DFT results

crystal & space group & case & theory & remark & result & lab value \\
\hline
InCuAgPd$_3$ & P3m1 & - & MACE-MPA-0 (machine-learned potential) & - & elastic stiffness constant C$_{11}$ 192.3 GPa; elastic stiffness constant C$_{12}$ 100.1 GPa; elastic stiffness constant C$_{13}$ 72.50 GPa; elastic stiffness constant C$_{33}$ 219.0 GPa; elastic stiffness constant C$_{44}$ 21.62 GPa & - \\
SnSi5C4Ge2 & P3m1 & - & PET-MAD-S 1.6 (machine-learned potential) & - & elastic stiffness constant C$_{44}$ 68.92 GPa & - \\
C15 Zn$_2$Mg & - & - & DFT-PBEsol & - & N(E) within ~0.2 eV of E$_F$ 0.235 states/eV per atom; melting point 832.4 K & Zn2Mg (phase not stated): melting point = 590 °C (congruent maximum at 15.7 wt% Mg) \\
SnV$_2$O$_5$ & Cmc2$_1$ & - & PBE+U & - & largest local magnetic moment (spin contribution) 1.870 Bohr magnetons & - \\
ordered NbAs$_{0.5}$P$_{0.5}$ & Imm2 & - & RPBE & doubtful & N(E) within ~0.2 eV of E$_F$ 0.171 states/eV per atom & - \\
ordered Ge$_{2.5}$Si$_{0.5}$N$_4$ & I$\bar{4}$ & under biaxial strain of -3% in the (100) plane & DFT-PBEsol & - & E(ε) − E(0) 15.26 meV atom⁻¹; mean biaxial stress (tension positive) -7.076 GPa & - \\
Nb$_2$YLaO$_8$ & C2 & under biaxial strain of +3% in the (010) plane & DFT-PBEsol & - & lattice parameter a 7.327 angstrom; length of lattice vector b 10.90 angstrom; unit cell dimension c 5.261 angstrom; volumetric mass density 5.638 g cm⁻³; nearest-neighbor distance averaged over all atoms 1.977 angstrom; shortest O–neighbor distance in the first coordination shell 1.853 angstrom & - \\
BAl$_3$N$_4$ & Cm & - & DFT-r2SCAN & - & volumetric mass density 3.333 g cm⁻³; nearest-neighbor distance averaged over all atoms 1.721 angstrom; lattice parameter a 9.583 angstrom; length of lattice vector b 5.954 angstrom; unit cell dimension c 7.038 angstrom; lattice parameter β (conventional cell) 132.8 deg & - \\